First-principles data

Compound & Case & Method & Remark & Direct multiphonon capture cross-section at 300 K (electron capture at charge 0) [cm²] \\
\hline
monoclinic hafnium oxide & defect pair of an O vacancy and Mg on the Hf site, on the O site with 3 Hf neighbours at a mean 2.08 Å, net spin 0 μB at charge 0 and 1 μB at charge -1, in a metastable form at charge 0 & r2SCAN + one-dimensional multiphonon theory with HSE06 coupling & such values missed their lab check badly, and real capture can be far faster & 2.3e-15 \\